First-principles data

- SrGeN$_2$O$_8$ (C2/m): PBEsol lowest zone-center optical phonon frequency (negative if imaginary) -54.06 1/cm, average ε$_∞$ 3.592, static refractive index n(0) averaged over directions 1.895
- K$_2$Na$_2$MgZn$_3$P$_4$ (Fmm2), +3% strain along [100], no Poisson relaxation: r²SCAN lowest zone-center optical phonon frequency (negative if imaginary) 88.08 1/cm
- Ta2CrIr (P4/mmm), at 4 GPa: r²SCAN lowest zone-center optical phonon frequency (negative if imaginary) 112.8 1/cm
- RbClF$_2$ (C2/m), keeping the CsClF$_2$ lattice: r²SCAN lowest zone-center optical phonon frequency (negative if imaginary) 49.43 1/cm, average ε$_∞$ 1.919, static refractive index n(0) averaged over directions 1.385
- AgHg$_2$InSe$_4$ (I-42m), biaxial ε$_∥$ = -3%, (001) plane: PBEsol lowest zone-center optical phonon frequency (negative if imaginary) 21.10 1/cm
- Al7As2Sb5 (R3m), -1% uniaxial strain along [11-20]: r²SCAN lowest zone-center optical phonon frequency (negative if imaginary) 32.95 1/cm
- Co$_2$SiGe$_2$ (P-3m1), keeping the Co$_2$GaGe$_2$ lattice: HSE06 lowest zone-center optical phonon frequency (negative if imaginary) 83.49 1/cm
- La$_2$AuCu (Fm-3m): PBEsol lowest zone-center optical phonon frequency (negative if imaginary) 58.14 1/cm